First-principles data

harmonic transition-state theory on r²SCAN+rVV10//rev-vdW-DF2 predicts that the surface reaction Al(CH3)2(ads) + RuCl2(CO)3(ads) → Al(CH3)2Cl(ads) + RuCl(CO)3(ads) on Ru(0001) (remark: the same calculation in rev-vdW-DF2 missed its lab check on barriers; only an estimate, as no saddle converged) has a log10 of the forward rate coefficient in s⁻¹ per surface site at 200 °C, for unit coverages of the reactants of 10.8, a log10 of the forward rate coefficient in s⁻¹ per surface site at 300 °C, for unit coverages of the reactants of 10.9, a log10 of the forward rate coefficient in s⁻¹ per surface site at 400 °C, for unit coverages of the reactants of 11.0 and a log10 kb (s⁻¹ per site, unit coverages) at 300 °C of 7.5.
harmonic transition-state theory on RPBE//rev-vdW-DF2 predicts that the surface reaction Al(CH3)2(ads) + MoO2Cl2(ads) → Al(CH3)2Cl(ads) + MoO2Cl(ads) on Mo(111) (remark: a lower minimum lies just before the saddle) has a log10 of the forward rate coefficient in s⁻¹ per surface site at 200 °C, for unit coverages of the reactants of 11.3, a log10 of the forward rate coefficient in s⁻¹ per surface site at 300 °C, for unit coverages of the reactants of 11.5 and a log10 of the forward rate coefficient in s⁻¹ per surface site at 400 °C, for unit coverages of the reactants of 11.6.